Calculated properties

## cubic ScAs(100) on a TiO2(100) [P42/mnm] substrate
r²SCAN+rVV10 results
remark: this method failed a lab check: work of separation
work of separation: 0.725 J/m²

## P63/mmc Ti3Al(0001) on R-3 CrI3(0001)
r²SCAN+rVV10 with HSE06 band edges results
remark: this method failed a lab check: a barrier's change between two metals on one substrate
electron barrier: 0.703 eV
hole barrier: 0.776 eV